compound & space group & system & method & remark & result \\
\hline
zincite (zinc(II) oxide) & - & Mg_Zn-V_Zn associate, charge +1, spin 3/2, about Cs symmetry, nucleus: O with 3 Zn at 2.01 to 2.02 Å, 3.63 Å from the atom with the most spin & HSE06 & - & isotropic ¹⁷O HFCC -17.8 MHz; ¹⁷O dipolar hyperfine coupling T (A∥ = a_iso + 2T) -41.1 MHz; nuclear quadrupole coupling constant of ¹⁷O -13.1 MHz; asymmetry of the EFG tensor 0.00; ∫(ρ↑ − ρ↓) dV over the atom's Voronoi cell 0.842 electrons; atomic s spin population ρs (PAW sphere) 0.013 electrons \\
IGZO (InGaZnO4) & P2/m, #10 & N_O-V_Zn associate, Ga and Zn ordered in rows, charge -2, spin 1/2, on the O site with 2 Ga and 2 Zn at a mean 2.03 Å, about Cs symmetry, nucleus: O with 1 Ga at 2.06 Å and 3 In at 2.18 to 2.20 Å, 2.79 Å from the atom with the most spin, mean of 2 alike & PBEsol on HSE06 geometries & - & isotropic ¹⁷O HFCC -6.83 MHz; ¹⁷O dipolar hyperfine coupling T (A∥ = a_iso + 2T) -4.89 MHz; nuclear quadrupole coupling constant of ¹⁷O -0.70 MHz; ∫(ρ↑ − ρ↓) dV over the atom's Voronoi cell 0.028 electrons \\
low quartz (silicon dioxide) & - & N_i defect, charge -2, spin 1/2, about C1 symmetry, nucleus: O with 2 Si at 1.58 to 1.74 Å, 2.57 Å from the atom with the most spin & PBEsol on HSE06 geometries & this charge is never the stable one & isotropic ¹⁷O HFCC 2.13 MHz; ¹⁷O dipolar hyperfine coupling T (A∥ = a_iso + 2T) -1.61 MHz; nuclear quadrupole coupling constant of ¹⁷O -4.61 MHz; ∫(ρ↑ − ρ↓) dV over the atom's Voronoi cell 0.006 electrons \\
monoclinic HfO2 & P21/c & Ti on Hf's site next to a vacancy of O, charge +1, spin 1/2, on the O site with 3 Hf at a mean 2.08 Å, about C1 symmetry, nucleus: O with 1 Ti at 2.12 Å and 3 Hf at 2.13 to 2.21 Å, 2.12 Å from the atom with the most spin & HSE06 & - & isotropic ¹⁷O HFCC -4.25 MHz; ¹⁷O dipolar hyperfine coupling T (A∥ = a_iso + 2T) -2.71 MHz; nuclear quadrupole coupling constant of ¹⁷O 0.52 MHz; asymmetry of the EFG tensor 0.48; ∫(ρ↑ − ρ↓) dV over the atom's Voronoi cell 0.016 electrons; l = 1 component of the spin population in the atom's PAW sphere 0.005 electrons \\
alpha-aluminum oxide & R-3c, #167 & Ge_Al defect, charge -2, spin 1/2, about C3 symmetry, nucleus: O with 3 Al at 1.80 to 1.88 Å and 1 Ge at 2.05 Å, 2.05 Å from the atom with the most spin, mean of 3 alike & r2SCAN on HSE06 geometries & this charge is never the stable one; in a test radical the isotropic part was over 25% off the all-electron value & isotropic ¹⁷O HFCC 7.25 MHz; ¹⁷O dipolar hyperfine coupling T (A∥ = a_iso + 2T) -3.48 MHz \\
monoclinic ZrO2 & P21/c & Cu on Zr's site, charge +1, spin 1, about C1 symmetry, nucleus: O with 1 Cu at 1.80 Å and 2 Zr at 2.10 to 2.23 Å, 2.6 Å from the atom with the most spin & r2SCAN on HSE06 geometries & a lower, rearranged state exists; in a test radical the isotropic part was over 25% off the all-electron value & isotropic ¹⁷O HFCC -3.58 MHz; ¹⁷O dipolar hyperfine coupling T (A∥ = a_iso + 2T) -4.75 MHz \\
Si2N2O & Cmc21 & N on O's site, charge 0, spin 1/2, about Cs symmetry, nucleus: O with 2 Si at 1.62 Å, 5.19 Å from the atom with the most spin, mean of 2 alike & HSE06 & - & isotropic ¹⁷O HFCC -2.44 MHz; ¹⁷O dipolar hyperfine coupling T (A∥ = a_iso + 2T) -0.41 MHz; nuclear quadrupole coupling constant of ¹⁷O -5.31 MHz; asymmetry of the EFG tensor 0.07; ∫(ρ↑ − ρ↓) dV over the atom's Voronoi cell 0.002 electrons; l = 1 component of the spin population in the atom's PAW sphere 0.002 electrons \\
HfZrO4 & Pc & vacancy of O next to a vacancy of Zr, polar orthorhombic phase, Hf and Zr in alternate (001) planes, charge -1, spin 1/2, on the O site with 1 Hf and 2 Zr at a mean 2.11 Å, about C1 symmetry, nucleus: O with 2 Zr at 2.07 to 2.15 Å, 1 Hf at 2.19 Å and 1 O at 2.21 Å, 2.21 Å from the atom with the most spin & HSE06 & this charge is never the stable one & isotropic ¹⁷O HFCC -54.1 MHz; ¹⁷O dipolar hyperfine coupling T (A∥ = a_iso + 2T) -44.8 MHz; nuclear quadrupole coupling constant of ¹⁷O -3.81 MHz; asymmetry of the EFG tensor 0.21; ∫(ρ↑ − ρ↓) dV over the atom's Voronoi cell 0.270 electrons; atomic s spin population ρs (PAW sphere) 0.008 electrons \\
α-quartz GeO2 & P3121 & vacancy of O, charge +1, spin 1/2, about C1 symmetry, nucleus: O with 2 Ge at 1.74 to 1.77 Å, 1.77 Å from the atom with the most spin, the lower in isotropic coupling's size of 2 such & PBEsol on HSE06 geometries & this charge is never the stable one & isotropic ¹⁷O HFCC -22.3 MHz; ¹⁷O dipolar hyperfine coupling T (A∥ = a_iso + 2T) -22.3 MHz; nuclear quadrupole coupling constant of ¹⁷O -6.49 MHz; ∫(ρ↑ − ρ↓) dV over the atom's Voronoi cell 0.133 electrons \\
bixbyite indium(III) oxide & - & Ni_In defect, charge 0, spin 1/2, on the In site with 6 O at a mean 2.18 Å, about Ci symmetry, nucleus: O with 3 In at 2.11 to 2.17 Å and 1 Ni at 2.18 Å, 2.18 Å from the atom with the most spin, mean of 2 alike & DD-PBE0 on HSE06 geometries & - & isotropic ¹⁷O HFCC -48.4 MHz; ¹⁷O dipolar hyperfine coupling T (A∥ = a_iso + 2T) -12.8 MHz; nuclear quadrupole coupling constant of ¹⁷O 1.28 MHz; ∫(ρ↑ − ρ↓) dV over the atom's Voronoi cell 0.075 electrons \\
monoclinic gallium(III) oxide & - & F_O-V_Ga associate, charge -1, spin 1/2, on the Ga site with 4 O at a mean 1.84 Å and the O site with 3 Ga at a mean 1.91 Å, about Cs symmetry, nucleus: O with 4 Ga at 1.88 to 2.10 Å, 2.73 Å from the atom with the most spin, mean of 2 alike & DD-PBE0 on HSE06 geometries & - & isotropic ¹⁷O HFCC -4.73 MHz; ¹⁷O dipolar hyperfine coupling T (A∥ = a_iso + 2T) -4.62 MHz; nuclear quadrupole coupling constant of ¹⁷O -2.28 MHz; ∫(ρ↑ − ρ↓) dV over the atom's Voronoi cell 0.023 electrons \\
anatase titania & I4_1/amd, #141 & V_Ti defect, charge -1, spin 1/2, about Cs symmetry, nucleus: O with 1 O at 1.31 Å and 1 Ti at 2.04 Å, part of the defect and with the most spin & PBEsol on HSE06 geometries & this charge is never the stable one; the state is in doubt & isotropic ¹⁷O HFCC -16.1 MHz; ¹⁷O dipolar hyperfine coupling T (A∥ = a_iso + 2T) -87.8 MHz; ∫(ρ↑ − ρ↓) dV over the atom's Voronoi cell 0.519 electrons \\